Calculated properties

N_Si defect near the polar-face SiO<sub>2</sub>/4H-SiC interface, 0.6 Å into the 4H-SiC from interface 2, the C face, (000-1), of 4H-SiC against SiO2, at a site bonded to 4 C by HSE06 (remark: one site in one model) => net spin moment (charge state +1) 0.00 μB, length of the N atom's shortest bond, to Si (charge state +1) 1.751 Å, intrinsic atomic orbital (IAO) charge of the N atom (charge state +1) -1.07 e
Al_In near the a-Al<sub>2</sub>O<sub>3</sub>/a-In<sub>3</sub>GaZn<sub>2</sub>O<sub>8</sub> interface, 0.1 Å into the amorphous Al2O3 from interface 1, at a site bonded to 5 O by HSE06 (remark: one site in one model) => net spin moment (charge state +1) 1 μB, length of the Al atom's shortest bond, to O (charge state +1) 1.800 Å, intrinsic atomic orbital (IAO) charge of the Al atom (charge state +1) 1.26 e, largest Hirshfeld spin of one atom, on O (charge state +1) 0.70 μB